Simulation summary

PBEsol+D3 gives CdK₂BrCl₃ (Cm) (remark: doubtful: it includes the strain energy of another functional's geometry) a K₂CdBr₄–K₂CdCl₄ mixing energy (C2/m endmembers as reference) of 6.711 meV atom⁻¹.